DFT results

When a single Co adatom on two layers of pseudomorphic Ta on Mo(110) is calculated with r²SCAN+rVV10 (remark: functionals disagree on its spin; the added element's arrangement is assumed), the closest Ta separation at the energetically most favourable adsorption site is 2.47 Å, the adatom height at the lowest-energy site, relative to the outermost atom of the clean surface is 1.82 Å, the net atomic charge from Bader analysis at the most stable site is -0.45 e and the absolute value of the Hirshfeld-projected spin moment on the adatom, most stable site is 1.77 μ_B.